Computed values

We ran rev-vdW-DF2 on Ir(CH2CHCH2)(CO)3 adsorbed on the Ir(111) surface (remark: this method missed its lab check on binding energies; a bond is so stretched that an adsorbate may be little more than its pieces; a ligand is bound by another atom than usual; some starts fell apart, so it may be short-lived) and found that its adsorption free energy in the harmonic approximation at 200 °C and 10 Pa is -2.31 eV, its adsorption free energy in the harmonic approximation at 300 °C and 10 Pa is -1.98 eV and its adsorption free energy in the harmonic approximation at 400 °C and 10 Pa is -1.65 eV.
When MoO2Br adsorbed on the Mo(321) surface is calculated with r2SCAN+rVV10//rev-vdW-DF2 (remark: the same calculation in rev-vdW-DF2 missed its lab check on binding energies; some starts fell apart, so it may be short-lived), the adsorption free energy in the harmonic approximation at 200 °C and 10 Pa is -5.79 eV, the adsorption free energy in the harmonic approximation at 300 °C and 10 Pa is -5.49 eV and the adsorption free energy in the harmonic approximation at 400 °C and 10 Pa is -5.19 eV.
When SiI2 on δ-Ni2Si(100), Ni-terminated, in the b < a < c axis setting is calculated with r2SCAN+rVV10//rev-vdW-DF2 (remark: the same calculation in rev-vdW-DF2 missed its lab check on binding energies; a bond is so stretched that an adsorbate may be little more than its pieces), the adsorption free energy in the harmonic approximation at 200 °C and 10 Pa is -2.64 eV, the adsorption free energy in the harmonic approximation at 300 °C and 10 Pa is -2.38 eV and the adsorption free energy in the harmonic approximation at 400 °C and 10 Pa is -2.11 eV.
When HF on the Al/Ni-terminated (110) surface of NiAl is calculated with rev-vdW-DF2 (remark: this method missed its lab check on binding energies), the adsorption free energy in the harmonic approximation at 200 °C and 10 Pa is 0.70 eV, the adsorption free energy in the harmonic approximation at 300 °C and 10 Pa is 0.89 eV and the adsorption free energy in the harmonic approximation at 400 °C and 10 Pa is 1.07 eV.